{"formula": "nickel monoaluminide", "sg": "Pm-3m, no. 221", "case": "under a constant hydrostatic tension of 2 GPa, in tension along [111], other stresses relaxed, stress and strain counted from the hydrostatic state", "xc": "DFT-r2SCAN", "remark": "past the first instability in r2SCAN", "true tensile stress (at 27.5% tensile strain) [GPa]": 24.4, "true tensile stress (at 30% tensile strain) [GPa]": 24.0}
{"formula": "molybdenum", "sg": "Im-3m, no. 229", "case": "in uniaxial strain normal to (100), lateral lattice held", "xc": "RPBE", "true tensile stress (at 1.2% tensile strain) [GPa]": 5.12, "true tensile stress (at 3% tensile strain) [GPa]": 12.1, "true tensile stress (at 6% tensile strain) [GPa]": 21.8, "true tensile stress (at 9% tensile strain) [GPa]": 29.4}